Simulation summary

We ran VASP (PBEsol with hybrid band edges) on copper-doped ZnTe with a dopant concentration of 10^16.9 cm⁻³, grown at 650 °C and anion share 0.93 and found that its base-10 logarithm of the hole concentration per cm³ is 16.76, its log10 of the compensating charge density in cm⁻³ is 12.41 and its supersaturation in energy terms is -0.735 eV.

When La2TeBr2 (R-3m) is calculated with r2SCAN+rVV10, the average volume per atom is 34.3 A^3/atom.